According to PBEsol, Ta<sub>30</sub>Si<sub>45</sub>C<sub>25</sub> in the amorphous state (melt-quenched) (remark: some light atoms bonded to each other; not fully relaxed; a learned potential made the glass) has a total DOS per atom at the Fermi energy of 0.36 states/(eV atom).
According to PBEsol, Mo<sub>36</sub>Si<sub>54</sub>C<sub>10</sub> in the amorphous state (melt-quenched) (remark: some light atoms bonded to each other; a learned potential made the glass) has a total DOS per atom at the Fermi energy of 0.44 states/(eV atom).
At the RPBE on rescaled r2SCAN geometries level, an isolated 0.68 nm thick (111) slab of ScAl in Pm-3m (7 atomic layers, both faces Al-terminated) shows a g(E<sub>F</sub>), electronic density of states per atom at the Fermi level of 0.557 states/(eV atom).
At the r2SCAN on PBEsol geometries level, a random distribution of F on the Ni sublattice of NiAl in Pm-3m (11.8 per 100 lattice sites, or 24% of the Ni sites) (remark: the lattice partly rebuilt itself on relaxing) shows a g(E<sub>F</sub>), electronic density of states per atom at the Fermi level of 0.31 states/(eV atom).
At the PBEsol on rescaled r2SCAN geometries level, an isolated 2.93 nm thick (010) slab of TiSi<sub>2</sub> in Cmcm (21 atomic layers, both faces Si-terminated and cut 1.99 Å above the next Ti layer) shows a g(E<sub>F</sub>), electronic density of states per atom at the Fermi level of 0.364 states/(eV atom).
According to r2SCAN on PBEsol geometries, a random distribution of S on the Al sublattice of CuAl<sub>2</sub> in I4/mcm (11.9 per 100 lattice sites, or 18% of the Al sites) (remark: the lattice partly rebuilt itself on relaxing) has a g(E<sub>F</sub>), electronic density of states per atom at the Fermi level of 0.26 states/(eV atom).
At the RPBE on rescaled r2SCAN geometries level, an isolated 0.46 nm thick (100) slab of Nb<sub>3</sub>Al in Pm-3n (3 atomic layers, both faces Al/Nb-terminated) (remark: functionals differ widely on its moments) shows a g(E<sub>F</sub>), electronic density of states per atom at the Fermi level of 1.35 states/(eV atom).
According to r2SCAN on PBEsol geometries, amorphous Ru36Si24O40 (melt-quenched) (remark: its elements have begun to separate, so it may depend on the cell's size; a learned potential made the glass) has a total DOS per atom at the Fermi energy of 0.41 states/(eV atom).